rev-vdW-DF2 predicts that CH3C(CH2)OH adsorbed on W(110) (remark: this method missed its lab check) has an adsorption energy (negative if bound) of -2.04 eV and a formation energy (against CH4(g), H2O(g) and H2(g)) of 1.31 eV.

rev-vdW-DF2 gives the elementary step Ta(HI)(NH)I4(ad) → Ta(NH)I4(ad) + HI(ad) on ε-TaN(10-11) terminated by N atoms (remark: further bonds break past the saddle) a zero-point correction to the forward barrier of 0.00 eV.

r²SCAN molecular dynamics gives one impact of a neutral 25 eV Ar atom on hydroxylated monoclinic HfO2(-111) with 2.3 singly coordinated and 2.3 bridging OH per nm², after OH-for-Cl exchange at 4.6 per nm² (incident at 90° to the surface plane, undeflected path 0.71 Å from Cl and 0.86 Å from Hf, respectively 1.5 Å above and 0.8 Å below the highest host atom, depth positive below that atom, target temperature 0 K) (remark: one trajectory, not a mean) a kinetic energy of the slab (at 219.7 fs) of 6.00 eV.

RPBE ΔSCF on r²SCAN+rVV10 geometries gives a C atom (in C11H10Co2O5; bonded to 3 H and C; one of 3 alike) of the adsorbed product of the step CCTBA → CO* + C11H10Co2O5* (CCTBA dissociates at its Co-C bond) on clean Al(111) (adsorption density 0.91 nm⁻²) (remark: not checked against measurements; the product may have lower forms) a core-level C 1s binding-energy shift (relative to C bonded to 3 H and C in gaseous CCTBA, after adding the adsorbate-free surface's work function) of -1.77 eV.

LDA on PBEsol geometries gives Ti36Si54N10 in amorphous form (melted and then quenched) (remark: a learned potential made the glass) a density of states at the Fermi level of 0.52 states/(eV atom).

r²SCAN+rVV10 gives monolayer H-MoTe2 on a polar monolayer of α-In2Se3 (2×2 on √3×√3 cells, rotated by 30°, the polar layer strained to fit, the polar layer's dipole towards H-MoTe2, which lies on its fourfold side) (remark: not checked against measurements) an electrostatic potential step (vacuum above minus below) of 1.372 V.

transition-state theory with Eckart tunneling on r²SCAN-D4//ωB97X-D3(BJ) predicts that the gas-phase addition Mo((CH3)3CN)2(N(CH3)2)2 + HCl → Mo((CH3)3CNH)((CH3)3CN)(N(CH3)2)2Cl (remark: not checked against measurements; overstated, as the saddle lies below the reactants; may be far slower at low pressure) has a log10 of the rate constant in cm³ molecule⁻¹ s⁻¹ (100 °C, high-pressure limit) of -9.4, a log10 of the rate constant in cm³ molecule⁻¹ s⁻¹ (200 °C, high-pressure limit) of -9.5, a log10 of the rate constant in cm³ molecule⁻¹ s⁻¹ (300 °C, high-pressure limit) of -10.0 and a log10 of the rate constant in cm³ molecule⁻¹ s⁻¹ (400 °C, high-pressure limit) of -10.4.

RPBE gives W migration along the Σ5 (210)[001] symmetric tilt grain boundary in fcc Ir (remark: the same calculation in r2SCAN missed its lab check) an energy of the substitutional W above the most stable state of W there of 0.00 eV, an energy of the pair of substitutional W and a vacancy on Ir sites above the most stable state of W there of 1.19 eV and an energy of the W interstitial or interstitialcy above the most stable state of W there of 1.69 eV.

r²SCAN-D4//rev-vdW-DF2 gives solid Nb(C9H18N)4 (C9H18N has SMILES CC(C)(C)C(=[N-])C(C)(C)C) (molecular crystal, space group Pnna, 4 formula units per primitive cell) (remark: the same calculation in rev-vdW-DF2 missed its lab check on differences between like compounds) a static sublimation energy (no vibrations) of 149.3 kJ/mol, a sublimation enthalpy at 298 K (estimated as the static energy minus 2RT) of 144.4 kJ/mol and a D4 dispersion part of the static sublimation energy of 113.4 kJ/mol.

rev-vdW-DF2 gives the band of the skeletal bend at N bonded to two C and two Ru (mixed with the rock of CH3 bonded to N; symmetric Ru-N stretch of N bonded to two C and two Ru; the highest in wavenumber of 3 such; one mode per cell) at the reacting site before the step NMe2* → NMe* + CH3* (earlier: NMe2 is adsorbed alone) on clean Ru(0001) (1.0 nm² surface cell) (remark: not checked against measurements) an infrared intensity (per cell, field normal to the surface) of 0.1 km/mol.

(RPA+rSE)@PBEsol//r²SCAN+rVV10 gives the reaction Br(surface) + HF(g) → F(surface) + HBr(g) on Si(100)-(2×1), with one Br on each dimer atom, after replacing 5.1 Br per nm² by F (1.18 nm² cell) (remark: r2SCAN+rVV10 missed its lab check on metals) a mean reaction energy (from zero up to this coverage) of -0.19 eV.

transition-state theory on r²SCAN+rVV10 predicts that the reaction Si-O + H2 → Si-H + H-O of one molecule with one Si-O bond in vitreous Si4O5N2 (representative scissile bond of 1.65 Å, attacked Si center bearing 2 O and 2 N, departing O 2-fold coordinated by Si with a bond angle of 139°) (remark: not checked against measurements; a learned potential made the glass; the highest of 2 saddles; no tunnelling or back reaction) has a log10 of the prefactor in s⁻¹ (including the zero-point term, 900 °C) of 11.9.

rev-vdW-DF2 gives the band of the antisymmetric C-H stretch of CH3 bonded to Si (6 modes per cell) at the reacting site after the step S-H* + SiMe3(NMe2) → S-SiMe3* + HNMe2 on Ge(100)-(2×1), with one SH and one H on each dimer, and every SH on the same side of the row (1.3 nm² cell) (remark: the product may have lower forms) a harmonic wavenumber (intensity-weighted mean) of 3016 cm-1.

TASK on r²SCAN+rVV10 geometries gives an MFM capacitor at 0 V (ferroelectric: Pca21 Hf0.5Zr0.5O2 (111), both electrodes: Rh (111)) (6 cation planes thick, ordered alloy, fcc Rh strained to fit the film, abrupt single-domain model, polarization counted from cubic fluorite, with 1/2 O removed and 1/2 F added for each outermost cation at its top interface, polarized toward the top interface) (remark: not checked against measurements) a shift of the top interface's electron barrier from the stoichiometric interface's of -0.18 eV.

DFT (r2SCAN) gives Mg substituting for Ti at the (131) twin boundary in C54 TiSi2 (1.37 solute atoms per nm², with a the shortest axis and c the longest) (remark: not checked against measurements) a segregation energy from the same sort of site in bulk TiSi2 (negative if bound) (most stable site) of -0.50 eV.

RPBE//r²SCAN+rVV10 predicts that the reaction Y* + F* + SiI4(g) → YI* + SiFI3(g) at a top Y atom (originally bonded to 3 O and 3 F) on fluorinated bixbyite Y2O3(111), with 3.1 F per nm² (1.94 nm² cell) (remark: not checked against measurements; a state may be metastable) has a reaction energy of the ligand's uptake of -0.12 eV.

HSE06 ΔSCF on r²SCAN geometries predicts that Cl on O's site next to Zn on Cu's site in Cu2O [Pn-3m] (charge 0, atom: Cl with 5 Cu at 2.18 to 2.71 Å, part of the defect) (remark: such values missed their lab check, which had only other elements) has a core-level Cl 2p binding-energy shift (relative to Cl on O's site at charge +1) of -3.57 eV.

B3LYP-D4/C-PCM gives the second transition state in the aqueous cleavage of the Mo-O bond of MoO2(OH)-OMoO2OH (a cluster model of MoO3) by acetic acid (3 further explicit waters, etchant at 1 mol/L, a path on which the metal first binds the new group; at this point: Mo-O forms) a magnitude of the imaginary frequency of 67 cm-1, a Mo-O distance (forming bond) of 2.788 Å and an angle between the forming bond and the bond to the leaving group of 84 degrees.

PBEsol ΔSCF on r²SCAN+rVV10 geometries gives a C atom (bonded to H and 2 C; one of 6 alike) of intact adsorbed MgCp2 on clean anatase TiO2(101) (adsorption density 0.86 nm⁻²) (remark: not checked against measurements; partly dissociated, with a bond stretched by over 18%) a core-level C 1s binding-energy shift (relative to C bonded to H, 2 C and Mg in gaseous MgCp2) of -1.22 eV.

DFT (r2SCAN) predicts that an O vacancy (charge 0) in amorphous In-Ga-Zn oxide (In:Ga:Zn = 1:2:1) (remark: not checked against measurements; a learned potential made the glass; with the core hole its sign may differ; some sites include a lasting rearrangement of the glass) has an initial-state O 1s binding-energy shift (averaged over the O within 4 Å of the defect, relative to the same atoms without it, mean over 32 sites) of 0.00 eV, an initial-state O 1s binding-energy shift (averaged over the O within 4 Å of the defect, relative to the same atoms without it, lowest of 32 sites) of -0.19 eV, an initial-state O 1s binding-energy shift (averaged over the O within 4 Å of the defect, relative to the same atoms without it, highest of 32 sites) of 0.18 eV and a scatter (1σ) of the initial-state O 1s binding-energy shift (among 32 sites, each averaged over the O within 4 Å of the defect, relative to the same atoms without it) of 0.08 eV.

rev-vdW-DF2 gives MoO2 adsorbed on the Si-terminated Mo3Si(110) surface precovered with 14.8 Si atoms/nm² (supercell area of 1.35 nm²) (remark: the surface itself rearranges; a ligand has nearly left the adsorbed molecule; the layer has a lower arrangement that the search missed) a shortest bond from adsorbate Mo to surface Si of 2.47 Å, a shortest bond from adsorbate Mo to surface Mo of 3.24 Å, a shortest bond from adsorbate O to surface Si of 1.74 Å and a longest Mo-O bond length within the adsorbate of 2.22 Å.

r²SCAN-D4//ωB97X-D3(BJ) predicts that the gas-phase conversion of Ti(NH2)3F to Ti(NH2)4 via protonolysis by NH3 with release of HF (remark: the same calculation in ωB97M-V missed its lab check on activation energies; the saddle lies below the separated products) has an activation enthalpy at 298 K (from separated reactants, singlet path) of 66.2 kJ/mol.

RPBE on r²SCAN+rVV10 geometries predicts that a shorted capacitor of polar (Pca21) ZrO2 (001) between Ti-ended TiN(111) electrodes (8 cation planes thick, rock-salt TiN strained to fit the film, abrupt single-domain model, polarization counted from cubic fluorite, with 1/2 O added for each outermost cation at its top interface, polarized toward the top interface) (remark: the same calculation in HSE06 missed its lab check) has an electron barrier (interface that the polarization points away from) of 0.79 eV, an electron barrier (interface that the polarization points toward) of 0.31 eV, a hole barrier (interface that the polarization points away from) of 3.16 eV and a hole barrier (interface that the polarization points toward) of 3.64 eV.

transition-state theory with Eckart tunneling on ωB97M-V//ωB97X-D3(BJ) predicts that the gas-phase formation of MoH2(O)2 and SiH3Br from MoH(O)2Br and SiH4 via ligand exchange (remark: not checked against measurements) has a log10 of the rate constant in cm³ molecule⁻¹ s⁻¹ (100 °C, high-pressure limit) of -25.6, a log10 of the rate constant in cm³ molecule⁻¹ s⁻¹ (200 °C, high-pressure limit) of -23.0, a log10 of the rate constant in cm³ molecule⁻¹ s⁻¹ (300 °C, high-pressure limit) of -21.3 and a log10 of the rate constant in cm³ molecule⁻¹ s⁻¹ (400 °C, high-pressure limit) of -20.1.